Simulation summary

Si₀.₅Ge₀.₅(100), with OH on each dimer's Si and H on its Ge, on alternate sides of the row, reaction O-H* + Si2Cl6 → O-Si(SiCl3)Cl2* + HCl (first ligand exchange; SiCl3 = trichlorosilyl), surface supercell of 1.22 nm²
functional: transition-state theory on HSE06-D3(BJ)//r2SCAN+rVV10
remark: r2SCAN+rVV10 missed its lab check on barriers; one random arrangement of the alloy
log10 of the rate constant of crossing the barrier in s⁻¹ (from the adsorbed state, 300 °C): 7.4
log10 of the rate constant of crossing the barrier in s⁻¹ (from the adsorbed state, 400 °C): 8.1

diffusion of the pair of substitutional C and a vacancy on Si sites along the Σ5 (310)[001] symmetric tilt grain boundary in fluorite CoSi2
functional: RPBE
remark: not checked against measurements; a path might leave an antisite behind; not relaxed in its magnetic state; a lower path may exist
migration barrier (along [001]): 2.08 eV
migration barrier in the easiest direction minus the bulk's: 0.77 eV
migration barrier in the easiest direction minus the bulk's, plus the segregation energy: -1.67 eV

monoclinic ZrO2 (P21/c), Ca on Zr's site next to Ge on Zr's site, in its lowest form at each charge
functional: HSE
remark: the pair may not be bound; not checked against measurements
relaxation volume (charge -4, Fermi level at the valence band top): 17.4 Å³
relaxation volume (charge -4, Fermi level at the conduction band bottom): 19.7 Å³
slope of the formation energy with tensile biaxial strain in the (001) plane (charge -4, Fermi level at the valence band top): -447 meV/%
slope of the formation energy with tensile strain under uniaxial stress along [100] (charge -4, Fermi level at the valence band top): -242 meV/%

(111) CdF₂, reaction Cd* + 2 F* + NH3(g) → Cd vacancy + CdF2(NH3)(g) at a top Cd atom (originally bonded to 7 F), cell area 1.50 nm²
functional: rev-vdW-DF2//r2SCAN+rVV10
remark: not checked against measurements
overall reaction energy per atom removed: 3.07 eV

clean (001) face of HfO₂ in the monoclinic phase, surface Hf atom (bonded to 5 O, and to F of the adsorbate; 0.9 Å below the adsorbate-free surface's top heavy atom) beside intact adsorbed NF3, adsorbed at an areal density of 0.95/nm²
functional: r2SCAN ΔSCF on r2SCAN+rVV10 geometries
remark: its lab check passed, but had no case like this; the surface is metastable, as it has a lower form; its calibration, in a metal, may not carry over; at best metastable, as a reacted form is lower; less sure for a transition metal in a compound
core-level Hf 4f7/2 binding energy (from the vacuum level of the adsorbate-free surface, calibrated to one measured line): 22.23 eV

corundum (Al₂O₃), molybdenum incorporated on the aluminum sublattice, charge -1, spin 1, about C3 symmetry, nucleus: Al with 6 O at 1.85 to 2.00 Å, 3.57 Å from the atom with the most spin, mean of 3 alike
functional: DD-PBE0 on HSE06 geometries
remark: the isotropic part lacks core polarization
isotropic ²⁷Al hyperfine coupling a: 5.72 MHz
axial ²⁷Al hyperfine coupling b (A∥ = a + 2b): 0.66 MHz

amorphous In-Ga-Zn-O (In:Ga:Zn = 5:1:6), H atom (neighbours Ga at 1.82 Å (which has 3 O), In at 1.88 Å (4 O); nearest O at 2.58 and 2.60 Å) at an O vacancy holding one H (charge -1; as H on metal; the missing O was bonded to 2 In and 1 Ga; nearest metals Ga at 1.6 Å, In at 1.7 Å, In at 2.4 Å, Zn at 3.3 Å and Zn at 3.7 Å)
functional: LAK on r2SCAN geometries
remark: such values missed their lab check, which had only other elements; a learned potential made the glass; it may ionize in a larger cell; metals trap two of the electrons, and in HSE06 such forms are almost never as stable as charge +1
quadrupole coupling C_Q of ²H: 0.055 MHz
field-gradient asymmetry η: 0.28

AuAl₂ (Fm3̄m, no. 225), free-standing [110] nanowire (d = 0.47 nm), 4 atoms/cell, cell formula Al₃Au
functional: PBEsol on rescaled r2SCAN geometries
remark: this method missed its lab check on elements' work functions; partly reconstructed from the ideal cut
work function: 4.28 eV